| Formula | Symmetry | Case | Theory | Result |
|---|---|---|---|---|
| A-gadolinia | - | molybdenum dopant on a gadolinium site (MoGd), 1 of 12 replaced | hybrid DFT (HSE06) | theoretical gap between filled and empty levels 3.415 eV; net spin moment of the cell 80 μB; largest spin moment on one atom 6.922 μB |
| Ge2Si5Sn5 | P1 | lead dopant on a tin site (PbSn) (site 1 of 5), 1 of 10 replaced | TM | theoretical gap between filled and empty levels 0.000 eV |
| CaGa4O7 | C2/c | molybdenum dopant on a calcium site (MoCa), 1 of 4 replaced | DD-r2SCANH | theoretical gap between filled and empty levels 2.679 eV; net spin moment of the cell 4 μB; largest spin moment on one atom 2.645 μB |
| 4H-germanium | P63/mmc | chlorine on a lattice site (ClGe) (site 2 of 2), 1 of 72 replaced | DFT (r2SCAN) | theoretical gap between filled and empty levels 0.000 eV |